DFT results

formula  symmetry  system  method  work function [eV]  expt.
molybdenum trisulfide (1 0 -2) surface  P2<sub>1</sub>/m, #11  -  r2SCAN+rVV10  4.79  -
Ni<sub>2</sub>PtIrO<sub>8</sub> (0 1 0) surface  Cmm2, #35  -  r²SCAN  6.86  -
ScTi2Mo2Tc2  R-3m  (01-12) surface  r²SCAN  3.21  -
HfCoP (2 1 0) surface  Pnma, #62  spin-unpolarized  r2SCAN+rVV10  4.09  -
Re2Si3  I4/mmm  (103) surface  r²SCAN  4.91  -
In<sub>2</sub>SnN<sub>2</sub> (0001) surface  P6<sub>3</sub>/mmc, #194  -  r²SCAN  3.31  -
TiAg2Au  P4/nmm  (103) surface  r²SCAN  4.01  -
Ti<sub>4</sub>Fe<sub>3</sub>Co (11-23) surface  R-3m, #166  -  r²SCAN  3.97  -
Nb<sub>6</sub>O (1 1 0) surface  P4<sub>2</sub>/mnm, #136  -  r²SCAN  3.45  -
CrTi<sub>2</sub>N<sub>3</sub> (1 0 -1) surface  C2/m, #12  -  r²SCAN  3.27  -
Ti<sub>2</sub>V<sub>2</sub>AlC<sub>3</sub> MAX phase (10-10) surface  -  -  r²SCAN  4.30  -
YPt5Si  P4/mmm  (001) surface  r²SCAN  5.16  -
TmHfN2  R-3m  (10-14) surface  PBEsol  1.99  -
ZrSiSb  I4/mmm  (001) surface  r²SCAN  5.23  -
Ni<sub>2</sub>PdPt<sub>2</sub> (0001) surface  R-3m, #166  -  r²SCAN  5.06  -
Ti5Si  R32  (02-21) surface  r²SCAN  3.66  -
Rb<sub>2</sub>Na (10-11) surface  P6<sub>3</sub>/mmc, #194  -  r2SCAN+rVV10  2.21  -
LaPaNi2Si2  P-3m1  (01-12) surface, no spin  r²SCAN  2.79  -
V5Ge3  P63/mcm  (10-10) surface  r²SCAN  4.82  -
CaIr<sub>2</sub>SiAs (0 0 1) surface  P4/nmm, #129  -  r²SCAN  5.19  -
Fe<sub>3</sub>Co<sub>2</sub>B<sub>2</sub> (1 3 1) surface  Cmmm, #65  -  r²SCAN  4.48  -
Mn<sub>4</sub>FeCo<sub>3</sub> (0 1 4) surface  Immm, #71  -  r²SCAN  3.75  -
Cs<sub>6</sub>Cu<sub>3</sub>FeTa<sub>2</sub>Se<sub>4</sub>S<sub>8</sub> (0 1 1) surface  Fddd, #70  -  r²SCAN  3.39  -
tungsten disilicide (0 1 0) surface  C2/m, #12  -  r²SCAN  4.25  WSi2 (I4/mmm): work function = 4.7 eV (300 K)